Calculated properties

With DFT (PBEsol), we obtain for Al2RhZr6 in #189 a density of states within about 0.4 eV of the Fermi level of 0.996 states/eV per atom.
With HSE06 hybrid DFT, we obtain for AlIn in Pmma a theoretical band gap of 0.00 eV.
With AM05, we obtain for Tl3SeF in #11 (remark: doubtful: it includes the strain energy of another functional's geometry) an energy of formation of -0.87 eV per atom.
With r2SCAN meta-GGA, we obtain for the (010) surface of YScInN3 in Pmmn (7.1 Å film) an electron affinity of 2.31 eV.
With DFT (PBEsol), we obtain for Co3Si in I4/mcm a net moment of 0.42 μB per atom.
With HSE06 hybrid DFT, we obtain for a neutral Ag vacancy (site 5 of 7) in Au3Ag7In2 in P3m1 (48-atom cell) a density of states within about 0.4 eV of the Fermi level of 0.279 states/eV per atom.
Calculations on CoRu4Ta2Ti3 in #99 with DFT (PBEsol) yield a volume of 14.4 Å³ per atom.
With r2SCAN meta-GGA, we obtain for Ge on the P site (Ge_P) in In3N2P in #9 (substituted fraction x = 1/6) a lattice constant a of 11.27 Å, a lattice constant b of 6.537 Å, a lattice constant c of 6.999 Å, a mean distance from the doped site to its 4 nearest neighbours of 2.577 Å and a change in volume per atom of 0.643 %.
Calculations on YIn6 in P4/nbm with DFT (PBEsol) yield an energy of formation of -0.17 eV per atom.
With HSE06 hybrid DFT, we obtain for Zr3GeO in Cmcm a theoretical band gap of 0.00 eV.
Calculations on SrCa3Zn2 in P4mm with DFT (PBEsol) yield a theoretical band gap of 0.00 eV.
Calculations on S substituting for F (site 1 of 2) in Fr2KCdF6 in I4/m (1 in 18) with DFT (PBEsol) yield a substitution energy of 3.87 eV.
With HSE06 hybrid DFT, we obtain for the zincblende beryllium polonide (110) surface in #216 (10.3 Å thin film) an ionization potential of 5.14 eV.
Calculations on the ordered PbS0.5Te0.5 (001) surface in #12 (7.2 Å thin film) with HISS yield an ionization potential of 4.37 eV.
Calculations on a 2D form of Pt2Sn2TiSe10 with HSE12+SOC yield a theoretical widest gap near the Fermi level of 1.109 eV and a theoretical gap between filled and empty levels of 1.109 eV.
Calculations on TiGaAlO5 in #36 with MACE-MPA-0 (machine-learned potential) yield a transverse speed of sound in a polycrystal of 4.106 km/s and an elastic Debye temperature of 614.2 K.